DFT results

Formula	Space group	System	Method	Result
Na2AlGaS4	No. 121	at the lattice parameters of Na2AlGaSe4	r²SCAN	mean distance to the closest neighbouring atom 2.530 Å; ⟨dNN⟩ (S site, 2-fold coordination) 2.321 Å
GaGeO3	No. 162	uniaxial [11-20] strain of -3.6%, laterally clamped	r²SCAN	mean distance to the closest neighbouring atom 1.803 Å; d_min(O–first shell) 1.766 Å; longest O bond length in the first coordination shell 1.967 Å
BaSrLa2Pt8	No. 71	at the lattice parameters of BaSrLa2Au8	r²SCAN	mean distance to the closest neighbouring atom 2.943 Å; ⟨dNN⟩ (Pt site, 3-fold coordination) 2.763 Å
B3N2P	I-4m2	+4.5% uniaxial strain along [100], other dimensions held	GGA-PBEsol	mean distance to the closest neighbouring atom 1.680 Å; d_min(P–first shell) 1.870 Å; longest P bond length in the first coordination shell 1.901 Å
PdSe2	P-3m1	on the lattice of PdTe2	r2SCAN+rVV10	mean distance to the closest neighbouring atom 2.611 Å; ⟨dNN⟩ (Se site, 3-fold coordination) 2.611 Å
Sn2PbSi	No. 156	at the lattice parameters of Sn2GeSi	r²SCAN	mean distance to the closest neighbouring atom 2.563 Å; ⟨dNN⟩ (Pb site, 4-fold coordination) 2.681 Å
Mn2CoAl	No. 216	+1.5% shear deformation between [110] and [001]	r²SCAN	mean distance to the closest neighbouring atom 2.535 Å; d_min(Co–first shell) 2.531 Å; longest Co bond length in the first coordination shell 2.584 Å
HgInPTe	No. 160	+3% (10-10) biaxial strain, out-of-plane dimension fixed	r²SCAN	mean distance to the closest neighbouring atom 2.645 Å; d_min(P–first shell) 2.529 Å; longest P bond length in the first coordination shell 2.672 Å